Computed values

optB86b-vdW on r2SCAN geometries predicts that the Au interstitial in hexagonal Ta5N6 (P6_3/mcm) (remark: not checked against measurements) has a dissolution energy of Au, referenced to bulk Au of 5.91 eV.

PBEsol on r2SCAN geometries gives a-SiOₓ, x = 1.5, with a single Rh interstitial (charge state 0, ground-state site in each structural model, averaged over models) (remark: not checked against measurements; the glass is a bond-switching model; the glass settled further in some cells) a heat of solution relative to bulk Rh of 1.42 eV and an E_sol vs. isolated Rh atom of -5.26 eV.

PBEsol on rescaled r2SCAN geometries predicts that interstitial Ar in Ti5Si3 (P63/mcm) (most stable site, Ar next to 6 Ti, Ar taken from Ar gas) (remark: not checked against measurements) has an energy of solution ΔE_sol (ZPE not included) of 4.45 eV and an impurity solution energy after r2SCAN zero-point correction of 4.49 eV.

PBEsol on rescaled r2SCAN geometries predicts that the I interstitial in hexagonal tantalum nitride (P-62m) (preferred site, I from HI with H2 evolution) (remark: not checked against measurements; the small cell strains the interstitial, raising its energy) has an energy of solution ΔE_sol (ZPE not included) of 12.04 eV and an impurity solution energy after r2SCAN zero-point correction of 12.07 eV.